First-principles data

compound & symmetry & case & theory & average volume per atom [Å³ per atom] \\
\hline
trigonal Sn$_7$Si & P3m1 & -0.75% (10$\bar{1}$0) biaxial strain & PET-OMAD-S (machine-learned potential) & 32.4 \\
Co2Cu & P-3m1 & +1% biaxial strain in the (0001) plane & DFT-PBEsol & 10.9 \\